DFT results

| compound | space group | system | functional | result | lab value |
|---|---|---|---|---|---|
| orthorhombic cobalt aluminum silicide (Co3AlSi5) | Imm2 | - | DFT (r2SCAN) | calculated density 4.94 g/cm³; signed distance to the hull of all other phases (positive above) 34 meV per atom; cohesion energy 4.95 eV per atom; DOS at the Fermi level 0.45 per eV per atom | - |
| hexagonal lanthanum silicide (La5Si3) | P6_3/mcm | - | r²SCAN+rVV10 | calculated density 5.43 g/cm³; signed distance to the hull of all other phases (positive above) 41 meV per atom; cohesion energy 5.10 eV per atom; DOS at the Fermi level 0.69 per eV per atom | La5Si3 (I4/mcm): density = 5.828 g/cm³ (X-ray) |
| Nb4Ga2C | Fd-3m | - | DFT (r2SCAN) | calculated density 8.18 g/cm³; signed distance to the hull of all other phases (positive above) 54 meV per atom; cohesion energy 6.06 eV per atom; DOS at the Fermi level 0.32 per eV per atom | - |
| orthorhombic intermetallic ScCuIn2 | Cmcm | - | DFT (r2SCAN) | calculated density 7.12 g/cm³; signed distance to the hull of all other phases (positive above) 59 meV per atom; cohesion energy 3.50 eV per atom; DOS at the Fermi level 0.44 per eV per atom | - |
| tetragonal thulium iron germanide (TmFe4Ge2) | P4_2/mnm | - | DFT (r2SCAN) | calculated density 8.55 g/cm³; signed distance to the hull of all other phases (positive above) 61 meV per atom; DOS at the Fermi level 0.49 per eV per atom | - |
| orthorhombic zinc vanadium nitride (Zn2VN3) | Cmc2_1 | - | DFT (r2SCAN) | calculated density 5.40 g/cm³; signed distance to the hull of all other phases (positive above) -125 meV per atom; cohesion energy 4.26 eV per atom | - |
| trechmannite (AgAsS2) | - | - | r²SCAN+rVV10 | calculated density 4.83 g/cm³; signed distance to the hull of all other phases (positive above) -15 meV per atom; cohesion energy 3.26 eV per atom | density = 4.7 g/cm³ (trechmannite) |
| tetragonal magnesium iridium aluminum boride (Mg2Ir5AlB2) | P4/mbm | - | DFT (r2SCAN) | calculated density 13.66 g/cm³; signed distance to the hull of all other phases (positive above) -55 meV per atom; cohesion energy 6.17 eV per atom; DOS at the Fermi level 0.25 per eV per atom | - |
| rhombohedral platinum zirconium sulfide (Pt11ZrS24) | R-3 | - | rev-vdW-DF2 | calculated density 7.27 g/cm³; signed distance to the hull of all other phases (positive above) 28 meV per atom | - |
| Ba3CaZr4O12 | I4mm | - | r²SCAN+rVV10 | calculated density 5.83 g/cm³; signed distance to the hull of all other phases (positive above) 36 meV per atom; cohesion energy 6.98 eV per atom | - |
| Co2B | I4/mcm | - | DFT (r2SCAN) | calculated density 8.29 g/cm³; signed distance to the hull of all other phases (positive above) 8 meV per atom; cohesion energy 5.37 eV per atom; DOS at the Fermi level 0.40 per eV per atom | density = 8.048 g/cm³ (X-ray) |
| AgCrP2S6 | C2/c | - | r²SCAN+rVV10 | calculated density 3.41 g/cm³; signed distance to the hull of all other phases (positive above) 12 meV per atom; cohesion energy 3.74 eV per atom | - |
| hexagonal intermetallic ScMgNi | P-62m | - | DFT (r2SCAN) | calculated density 4.04 g/cm³; signed distance to the hull of all other phases (positive above) 89 meV per atom; cohesion energy 3.69 eV per atom; DOS at the Fermi level 0.83 per eV per atom | - |
| monoclinic barium tin sulfide (Ba2Sn3S8) | C2/m | - | DFT (r2SCAN) | calculated density 4.07 g/cm³; signed distance to the hull of all other phases (positive above) 57 meV per atom; cohesion energy 3.97 eV per atom | - |
| tetragonal intermetallic PrPt2In6Sn | I4/mmm | - | r²SCAN+rVV10 | calculated density 9.56 g/cm³; signed distance to the hull of all other phases (positive above) 1 meV per atom; DOS at the Fermi level 0.33 per eV per atom | - |
| tetragonal intermetallic NiZnGa4 | I4/mcm | - | DFT-PBEsol | calculated density 7.39 g/cm³; signed distance to the hull of all other phases (positive above) 3 meV per atom; DOS at the Fermi level 0.33 per eV per atom | - |
| hexagonal lanthanum antimonide (La5Sb3) | P6_3/mcm | - | r²SCAN+rVV10 | calculated density 6.73 g/cm³; signed distance to the hull of all other phases (positive above) 12 meV per atom; cohesion energy 4.88 eV per atom; DOS at the Fermi level 0.81 per eV per atom | - |
| ZnBiSb | C2/m | - | r²SCAN+rVV10 | calculated density 7.43 g/cm³; signed distance to the hull of all other phases (positive above) 212 meV per atom; cohesion energy 2.17 eV per atom; DOS at the Fermi level 0.15 per eV per atom | - |
| BaNb4O6 | P4/mmm | - | DFT (r2SCAN) | calculated density 6.96 g/cm³; signed distance to the hull of all other phases (positive above) -3 meV per atom; cohesion energy 6.74 eV per atom; DOS at the Fermi level 0.21 per eV per atom | - |
| rhombohedral calcium iridium oxide (Ca4IrO6) | R-3c | - | r²SCAN+rVV10 | calculated density 5.38 g/cm³; signed distance to the hull of all other phases (positive above) 28 meV per atom; cohesion energy 5.70 eV per atom | - |
| rhombohedral lanthanum titanium oxide (La4Ti3O12) | R-3 | - | DFT (r2SCAN) | calculated density 6.32 g/cm³; signed distance to the hull of all other phases (positive above) 9 meV per atom; cohesion energy 7.01 eV per atom | - |
| RbGd2CuS4 | Cmcm | - | DFT (r2SCAN) | calculated density 5.13 g/cm³; signed distance to the hull of all other phases (positive above) -30 meV per atom; cohesion energy 4.95 eV per atom | - |
| hexagonal lanthanum cadmium arsenide (LaCd3As3) | P6_3/mmc | no spin | DFT (r2SCAN) | calculated density 6.29 g/cm³; cohesion energy 2.93 eV per atom | - |
| bcc W | - | - | DFT (r2SCAN) | calculated density 19.19 g/cm³; cohesion energy 7.97 eV per atom; DOS at the Fermi level 0.375 per eV per atom | density = 19.2 g/cm³ (bcc, 293 K), cohesive energy = 200 kcal/mol (bcc) |